DFT results

gas-phase reaction InEt2(hmds) + NH3 → InEt(NH2)(hmds) + C2H6, hmds: bis(trimethylsilyl)amido by transition-state theory on r2SCAN-D4//PBE0-D3(BJ) (remark: not checked against measurements; the barrier from the reactants' complex may be much higher) -> log10 k_eff (s⁻¹) per molecule at 100 Pa co-reactant pressure and 200 °C -5.9, log10 k_eff (s⁻¹) per molecule at 100 Pa co-reactant pressure and 300 °C -4.5, log10 k_eff (s⁻¹) per molecule at 100 Pa co-reactant pressure and 400 °C -3.5
the gas-phase reaction Ir(EtCp)(chd) + NH3 → Ir(NH2)(chd) + EtCpH, chd: 1,3-cyclohexadiene by transition-state theory on ωB97M-V//PBE0-D3(BJ) (remark: not checked against measurements; the saddle lies below the separated products; the barrier from the reactants' complex may be much higher) -> log10 k_eff (s⁻¹) per molecule at 100 Pa co-reactant pressure and 200 °C -17.8, log10 k_eff (s⁻¹) per molecule at 100 Pa co-reactant pressure and 300 °C -14.3, log10 k_eff (s⁻¹) per molecule at 100 Pa co-reactant pressure and 400 °C -11.9
gas-phase reaction Ti(OMe)4 + H2O → Ti(OH)(OMe)3 + MeOH by transition-state theory on ωB97M-V//PBE0-D3(BJ) (remark: not checked against measurements; the saddle lies below the separated products; the barrier from the reactants' complex may be much higher) -> log10 k_eff (s⁻¹) per molecule at 100 Pa co-reactant pressure and 200 °C 0.3, log10 k_eff (s⁻¹) per molecule at 100 Pa co-reactant pressure and 300 °C 0.7, log10 k_eff (s⁻¹) per molecule at 100 Pa co-reactant pressure and 400 °C 1.0
the gas-phase reaction Si2Cl6 + H2O → SiCl3(OH) + SiHCl3 by transition-state theory on r2SCAN-D4//PBE0-D3(BJ) (remark: not checked against measurements; the barrier from the reactants' complex may be much higher) -> log10 k_eff (s⁻¹) per molecule at 100 Pa co-reactant pressure and 200 °C -12.3, log10 k_eff (s⁻¹) per molecule at 100 Pa co-reactant pressure and 300 °C -9.6, log10 k_eff (s⁻¹) per molecule at 100 Pa co-reactant pressure and 400 °C -7.7
gas-phase reaction Rh(iPr-amd)(CO)2 + H2 → RhH(CO)2 + HiPr-amd, iPr-amd: N,N'-diisopropylacetamidinato by transition-state theory on CCSD(T)//PBE0-D3(BJ) (remark: not checked against measurements; the saddle lies below the separated products; oxidative addition wasn't searched) -> log10 k_eff (s⁻¹) per molecule at 100 Pa co-reactant pressure and 200 °C -6.4, log10 k_eff (s⁻¹) per molecule at 100 Pa co-reactant pressure and 300 °C -4.6, log10 k_eff (s⁻¹) per molecule at 100 Pa co-reactant pressure and 400 °C -3.4
gas-phase reaction TiCp2Me2 + NH3 → TiCp2Me(NH2) + CH4 by transition-state theory on PBE0-D3(BJ) (remark: not checked against measurements; the barrier from the reactants' complex may be much higher) -> log10 k_eff (s⁻¹) per molecule at 100 Pa co-reactant pressure and 200 °C -12.1, log10 k_eff (s⁻¹) per molecule at 100 Pa co-reactant pressure and 300 °C -9.7, log10 k_eff (s⁻¹) per molecule at 100 Pa co-reactant pressure and 400 °C -7.9
gas-phase reaction AlMe2(OiPr) + HF → AlMeF(OiPr) + CH4 by transition-state theory on ωB97M-V//PBE0-D3(BJ) (remark: not checked against measurements; the reactants first form a complex; the barrier from the reactants' complex may be much higher) -> log10 k_eff (s⁻¹) per molecule at 100 Pa co-reactant pressure and 200 °C 4.5, log10 k_eff (s⁻¹) per molecule at 100 Pa co-reactant pressure and 300 °C 4.2, log10 k_eff (s⁻¹) per molecule at 100 Pa co-reactant pressure and 400 °C 3.9
gas-phase reaction Mo(NtBu)2(StBu)2 + SiH4 → Mo(NtBu)2H(StBu) + SiH3(StBu) by transition-state theory on PBE0-D3(BJ) (remark: not checked against measurements) -> log10 k_eff (s⁻¹) per molecule at 100 Pa co-reactant pressure and 200 °C -6.6, log10 k_eff (s⁻¹) per molecule at 100 Pa co-reactant pressure and 300 °C -5.0, log10 k_eff (s⁻¹) per molecule at 100 Pa co-reactant pressure and 400 °C -3.9
gas-phase reaction SbBr3 + H2O → SbBr2(OH) + HBr by transition-state theory on PBE0-D3(BJ) (remark: not checked against measurements; the saddle lies below the separated products; the barrier from the reactants' complex may be much higher) -> log10 k_eff (s⁻¹) per molecule at 100 Pa co-reactant pressure and 200 °C -2.3, log10 k_eff (s⁻¹) per molecule at 100 Pa co-reactant pressure and 300 °C -1.4, log10 k_eff (s⁻¹) per molecule at 100 Pa co-reactant pressure and 400 °C -0.7
gas-phase reaction Sc(OtBu)3 + H2O → Sc(OH)(OtBu)2 + tBuOH by transition-state theory on ωB97M-V//PBE0-D3(BJ) (remark: not checked against measurements; the saddle lies below the separated products; the reactants first form a complex; the barrier from the reactants' complex may be much higher) -> log10 k_eff (s⁻¹) per molecule at 100 Pa co-reactant pressure and 400 °C 6.3
gas-phase reaction SiCl4 + H2S → SiCl3(SH) + HCl by transition-state theory on PBE0-D3(BJ) (remark: not checked against measurements; the barrier from the reactants' complex may be much higher) -> log10 k_eff (s⁻¹) per molecule at 100 Pa co-reactant pressure and 200 °C -12.3, log10 k_eff (s⁻¹) per molecule at 100 Pa co-reactant pressure and 300 °C -9.6, log10 k_eff (s⁻¹) per molecule at 100 Pa co-reactant pressure and 400 °C -7.7
gas-phase reaction Fe(dmap)3 + H2O → Fe(OH)(dmap)2 + Hdmap, dmap: 1-dimethylamino-2-propoxo by transition-state theory on ωB97M-V//PBE0-D3(BJ) (remark: not checked against measurements; the saddle lies below the separated products; the reactants first form a complex; the barrier from the reactants' complex may be much higher) -> log10 k_eff (s⁻¹) per molecule at 100 Pa co-reactant pressure and 200 °C 1.3, log10 k_eff (s⁻¹) per molecule at 100 Pa co-reactant pressure and 300 °C 1.3, log10 k_eff (s⁻¹) per molecule at 100 Pa co-reactant pressure and 400 °C 1.4
gas-phase reaction ReO3Me + NH3 → ReO3(NH2) + CH4 by transition-state theory on PBE0-D3(BJ) (remark: not checked against measurements; the barrier from the reactants' complex may be much higher) -> log10 k_eff (s⁻¹) per molecule at 100 Pa co-reactant pressure and 200 °C -14.6, log10 k_eff (s⁻¹) per molecule at 100 Pa co-reactant pressure and 300 °C -11.6, log10 k_eff (s⁻¹) per molecule at 100 Pa co-reactant pressure and 400 °C -9.4
gas-phase reaction SiMe2(OMe)2 + H2O → SiMe2(OH)(OMe) + MeOH by transition-state theory on r2SCAN-D4//PBE0-D3(BJ) (remark: not checked against measurements; the barrier from the reactants' complex may be much higher) -> log10 k_eff (s⁻¹) per molecule at 100 Pa co-reactant pressure and 200 °C -9.2, log10 k_eff (s⁻¹) per molecule at 100 Pa co-reactant pressure and 300 °C -7.3, log10 k_eff (s⁻¹) per molecule at 100 Pa co-reactant pressure and 400 °C -5.9
gas-phase reaction POCl3 + HF → POFCl2 + HCl by transition-state theory on CCSD(T)//PBE0-D3(BJ) (remark: not checked against measurements; the barrier from the reactants' complex may be much higher) -> log10 k_eff (s⁻¹) per molecule at 100 Pa co-reactant pressure and 200 °C -20.0, log10 k_eff (s⁻¹) per molecule at 100 Pa co-reactant pressure and 300 °C -15.9, log10 k_eff (s⁻¹) per molecule at 100 Pa co-reactant pressure and 400 °C -13.1
the gas-phase reaction VBr4 + H2O → VBr3(OH) + HBr by transition-state theory on r2SCAN-D4//PBE0-D3(BJ) (remark: not checked against measurements; the barrier from the reactants' complex may be much higher) -> log10 k_eff (s⁻¹) per molecule at 100 Pa co-reactant pressure and 200 °C -0.8, log10 k_eff (s⁻¹) per molecule at 100 Pa co-reactant pressure and 300 °C -0.1, log10 k_eff (s⁻¹) per molecule at 100 Pa co-reactant pressure and 400 °C 0.5
gas-phase reaction InMe2Cl + NH3 → InMeCl(NH2) + CH4 by transition-state theory on PBE0-D3(BJ) (remark: not checked against measurements; the barrier from the reactants' complex may be much higher) -> log10 k_eff (s⁻¹) per molecule at 100 Pa co-reactant pressure and 200 °C -6.0, log10 k_eff (s⁻¹) per molecule at 100 Pa co-reactant pressure and 300 °C -4.4, log10 k_eff (s⁻¹) per molecule at 100 Pa co-reactant pressure and 400 °C -3.3
gas-phase reaction Rh(EtCp)(CO)2 + NH3 → Rh(NH2)(CO)2 + EtCpH by transition-state theory on CCSD(T)//PBE0-D3(BJ) (remark: not checked against measurements; the saddle lies below the separated products; the barrier from the reactants' complex may be much higher) -> log10 k_eff (s⁻¹) per molecule at 100 Pa co-reactant pressure and 200 °C -12.5, log10 k_eff (s⁻¹) per molecule at 100 Pa co-reactant pressure and 300 °C -9.9, log10 k_eff (s⁻¹) per molecule at 100 Pa co-reactant pressure and 400 °C -8.1
gas-phase reaction TaMe5 + H2O → TaMe4(OH) + CH4 by transition-state theory on r2SCAN-D4//PBE0-D3(BJ) (remark: not checked against measurements; the barrier from the reactants' complex may be much higher) -> log10 k_eff (s⁻¹) per molecule at 100 Pa co-reactant pressure and 200 °C 2.0, log10 k_eff (s⁻¹) per molecule at 100 Pa co-reactant pressure and 300 °C 2.0, log10 k_eff (s⁻¹) per molecule at 100 Pa co-reactant pressure and 400 °C 2.1
the gas-phase reaction MoO2F2 + NH3 → MoO2F(NH2) + HF by transition-state theory on r2SCAN-D4//PBE0-D3(BJ) (remark: not checked against measurements; the saddle lies below the separated products; the barrier from the reactants' complex may be much higher) -> log10 k_eff (s⁻¹) per molecule at 100 Pa co-reactant pressure and 200 °C -1.8, log10 k_eff (s⁻¹) per molecule at 100 Pa co-reactant pressure and 300 °C -1.0, log10 k_eff (s⁻¹) per molecule at 100 Pa co-reactant pressure and 400 °C -0.4
gas-phase reaction GeCl4 + H2S → GeCl3(SH) + HCl by transition-state theory on CCSD(T)//PBE0-D3(BJ) (remark: not checked against measurements; the barrier from the reactants' complex may be much higher) -> log10 k_eff (s⁻¹) per molecule at 100 Pa co-reactant pressure and 200 °C -12.6, log10 k_eff (s⁻¹) per molecule at 100 Pa co-reactant pressure and 300 °C -9.8, log10 k_eff (s⁻¹) per molecule at 100 Pa co-reactant pressure and 400 °C -7.9
gas-phase reaction NiCp2 + NH3 → NiCp(NH2) + CpH by transition-state theory on CCSD(T)//PBE0-D3(BJ) (remark: not checked against measurements; the program warned about an electronic state; the barrier from the reactants' complex may be much higher) -> log10 k_eff (s⁻¹) per molecule at 100 Pa co-reactant pressure and 200 °C -14.5, log10 k_eff (s⁻¹) per molecule at 100 Pa co-reactant pressure and 300 °C -11.4, log10 k_eff (s⁻¹) per molecule at 100 Pa co-reactant pressure and 400 °C -9.2
gas-phase reaction SiH2I2 + NH3 → SiHI2(NH2) + H2 by transition-state theory on ωB97M-V//PBE0-D3(BJ) (remark: not checked against measurements; the barrier from the reactants' complex may be much higher) -> log10 k_eff (s⁻¹) per molecule at 100 Pa co-reactant pressure and 200 °C -13.4, log10 k_eff (s⁻¹) per molecule at 100 Pa co-reactant pressure and 300 °C -10.6, log10 k_eff (s⁻¹) per molecule at 100 Pa co-reactant pressure and 400 °C -8.6
gas-phase reaction InI3 + H2O → InI2(OH) + HI by transition-state theory on ωB97M(2)//ωB97M-V (remark: not checked against measurements; the saddle lies below the separated products; the barrier from the reactants' complex may be much higher) -> log10 k_eff (s⁻¹) per molecule at 100 Pa co-reactant pressure and 200 °C -5.6, log10 k_eff (s⁻¹) per molecule at 100 Pa co-reactant pressure and 300 °C -4.0, log10 k_eff (s⁻¹) per molecule at 100 Pa co-reactant pressure and 400 °C -2.8
gas-phase reaction Ir(acac)(cod) + H2 → IrH(cod) + Hacac, acac: acetylacetonato, cod: 1,5-cyclooctadiene by transition-state theory on PBE0-D3(BJ)//ωB97M-V (remark: not checked against measurements; the saddle lies below the separated products; oxidative addition wasn't searched) -> log10 k_eff (s⁻¹) per molecule at 100 Pa co-reactant pressure and 200 °C -8.2, log10 k_eff (s⁻¹) per molecule at 100 Pa co-reactant pressure and 300 °C -4.7, log10 k_eff (s⁻¹) per molecule at 100 Pa co-reactant pressure and 400 °C -3.0
gas-phase reaction MoBr4 + NH3 → MoBr3(NH2) + HBr by transition-state theory on r2SCAN-D4//PBE0-D3(BJ) (remark: not checked against measurements; the barrier from the reactants' complex may be much higher) -> log10 k_eff (s⁻¹) per molecule at 100 Pa co-reactant pressure and 200 °C -3.9, log10 k_eff (s⁻¹) per molecule at 100 Pa co-reactant pressure and 300 °C -2.5, log10 k_eff (s⁻¹) per molecule at 100 Pa co-reactant pressure and 400 °C -1.6
gas-phase reaction SiH2Br2 + HF → SiH2FBr + HBr by transition-state theory on ωB97M-V//PBE0-D3(BJ) (remark: not checked against measurements; the barrier from the reactants' complex may be much higher) -> log10 k_eff (s⁻¹) per molecule at 100 Pa co-reactant pressure and 200 °C -7.6, log10 k_eff (s⁻¹) per molecule at 100 Pa co-reactant pressure and 300 °C -5.7, log10 k_eff (s⁻¹) per molecule at 100 Pa co-reactant pressure and 400 °C -4.4
gas-phase reaction Zn(iPr)2 + H2O → Zn(iPr)(OH) + C3H8 by transition-state theory on ωB97M-V//PBE0-D3(BJ) (remark: not checked against measurements; the barrier from the reactants' complex may be much higher) -> log10 k_eff (s⁻¹) per molecule at 100 Pa co-reactant pressure and 200 °C -6.1, log10 k_eff (s⁻¹) per molecule at 100 Pa co-reactant pressure and 300 °C -4.6, log10 k_eff (s⁻¹) per molecule at 100 Pa co-reactant pressure and 400 °C -3.5
gas-phase reaction Sc(OEt)3 + NH3 → Sc(NH2)(OEt)2 + EtOH by transition-state theory on PBE0-D3(BJ) (remark: not checked against measurements; the saddle lies below the separated products; the reactants first form a complex; the barrier from the reactants' complex may be much higher) -> log10 k_eff (s⁻¹) per molecule at 100 Pa co-reactant pressure and 200 °C -1.1, log10 k_eff (s⁻¹) per molecule at 100 Pa co-reactant pressure and 300 °C 0.3, log10 k_eff (s⁻¹) per molecule at 100 Pa co-reactant pressure and 400 °C 1.3
gas-phase reaction WCl5 + NH3 → WCl4(NH2) + HCl by transition-state theory on ωB97M-V//PBE0-D3(BJ) (remark: not checked against measurements; spin-orbit coupling is treated only roughly; the barrier from the reactants' complex may be much higher) -> log10 k_eff (s⁻¹) per molecule at 100 Pa co-reactant pressure and 200 °C 0.5, log10 k_eff (s⁻¹) per molecule at 100 Pa co-reactant pressure and 300 °C 0.9, log10 k_eff (s⁻¹) per molecule at 100 Pa co-reactant pressure and 400 °C 1.2
gas-phase reaction Hf(NMe2)4 + NH3 → Hf(NH2)(NMe2)3 + HNMe2 by transition-state theory on r2SCAN-D4//PBE0-D3(BJ) (remark: not checked against measurements; the saddle lies below the separated products; the barrier from the reactants' complex may be much higher) -> log10 k_eff (s⁻¹) per molecule at 100 Pa co-reactant pressure and 200 °C 0.6, log10 k_eff (s⁻¹) per molecule at 100 Pa co-reactant pressure and 300 °C 0.8, log10 k_eff (s⁻¹) per molecule at 100 Pa co-reactant pressure and 400 °C 1.0
gas-phase reaction Ti(OMe)4 + H2S → Ti(OMe)3(SH) + MeOH by transition-state theory on r2SCAN-D4//PBE0-D3(BJ) (remark: not checked against measurements; the saddle lies below the separated products; the barrier from the reactants' complex may be much higher) -> log10 k_eff (s⁻¹) per molecule at 100 Pa co-reactant pressure and 200 °C 0.1, log10 k_eff (s⁻¹) per molecule at 100 Pa co-reactant pressure and 300 °C 0.5, log10 k_eff (s⁻¹) per molecule at 100 Pa co-reactant pressure and 400 °C 0.8